Computed values

An O atom (bonded to 1 In and 3 Zn; 2.97 Å from the defect) at an O vacancy (charge +2; the missing O was bonded to 1 In, 1 Ga and 1 Zn; nearest metals Ga at 2.1 Å, Zn at 2.1 Å, In at 2.5 Å, Ga at 3.0 Å and Zn at 3.4 Å) in InGaZnO4 (amorphous) was studied in LAK on r2SCAN geometries (remark: such values missed their lab check; a learned potential made the glass), where its ¹⁷O quadrupole coupling constant (C_Q) equals 2.05 MHz.